At the r2SCAN with spin–orbit coupling level, Ag2InF5 [Cmcm] (remark: The undoped crystal's own electrons and holes change the coefficient by 10 μV/K or more up to 10¹⁸ per cm³ at 900 K, and the second set's often at heavier doping and lower temperature too. Those values hang on the gap, and on giving electrons and holes the same relaxation time. r2SCAN usually makes a gap too narrow. HSE06 gives these bands a gap of 2.94 eV; The holes are so heavy that they may hop rather than move in bands, which the calculation assumes) shows an intrinsic a-axis conductivity per unit relaxation time (σa/τ) at T = 900 K of 0.0012 ×10¹⁸ per Ω m s, a ratio of b-axis electrical conductivity to relaxation time at 900 K without doping of 0.0013 ×10¹⁸ per Ω m s and an intrinsic c-axis conductivity normalised by the relaxation time τ at 900 K of 0.0011 ×10¹⁸ per Ω m s.